| compound | space group | case | theory | result |
|---|---|---|---|---|
| Co3PtN | Pm-3m, No. 221 | (001) in-plane biaxial strain of +2% | HSE06 | lowest q = 0 optical phonon frequency ν_opt (minus sign if imaginary) 135.7 1/cm |
| HfPt3S8 | P-3m1, No. 164 | - | rev-vdW-DF2 | formation enthalpy -0.85 eV atom⁻¹ |
| BiRhF6 | R-3, No. 148 | - | SevenNet-0 (machine-learned potential) | atomic volume 16.1 A^3/atom |
| InNbO4 | P2/c | at 4 GPa | DD-RSH-CAM | computed band gap 6.14 eV |